Calculated properties

When CsTlCl3 (cesium thallium trichloride) (Fm-3m, cubic) is calculated with r2SCAN, the theoretical density is 4.23 g/cm^3, the formation energy with respect to competing phases is 4 meV/atom and the cohesive energy of the solid is 2.90 eV/atom.
We ran r2SCAN on V3PS3 (P63/m) and found that its theoretical density is 3.79 g/cm^3, its formation energy with respect to competing phases is 66 meV/atom, its cohesive energy of the solid is 4.87 eV/atom and its N(EF) is 0.30 per eV per atom.
When ZrRb2Br6 (Fm-3m, cubic) is calculated with r2SCAN+rVV10, the theoretical density is 4.14 g/cm^3, the formation energy with respect to competing phases is -78 meV/atom and the cohesive energy of the solid is 3.70 eV/atom.
We ran r2SCAN on PtMgAs (F-43m, cubic) and found that its theoretical density is 8.78 g/cm^3, its cohesive energy of the solid is 4.09 eV/atom and its N(EF) is 0.42 per eV per atom.
When AlNiLa2O6 (C2/m, monoclinic) is calculated with r2SCAN+U, the theoretical density is 6.80 g/cm^3 and the formation energy with respect to competing phases is 40 meV/atom.
We ran r2SCAN on LiTlS (P213) and found that its theoretical density is 5.69 g/cm^3, its formation energy with respect to competing phases is 80 meV/atom and its cohesive energy of the solid is 3.10 eV/atom.
When HfNb2O7 (R-3m) is calculated with PBE, the theoretical density is 3.46 g/cm^3, the formation energy with respect to competing phases is 9 meV/atom and the cohesive energy of the solid is 7.12 eV/atom.
We ran r2SCAN+D4 on Cl2O4 (P21) and found that its theoretical density is 2.16 g/cm^3 and its formation energy with respect to competing phases is 245 meV/atom.